DD-RSH-CAM run on tetragonal AgGa2AsSe2 (I-4m2), Se vacancy finished: transition level above valence band (+2/0) = 0.19 eV, transition level below conduction band (+2/0) = 1.00 eV, transition level above valence band (0/-1) = 0.96 eV, transition level below conduction band (0/-1) = 0.22 eV
HSE06 run on triclinic magnesium molybdenum sulfide MgMo3S4 (P-1), S vacancy, Wyckoff 2i, at 0.4 0.21 0.14 in direct coordinates finished: transition level above valence band (0/-1) = 1.39 eV, transition level below conduction band (0/-1) = 0.50 eV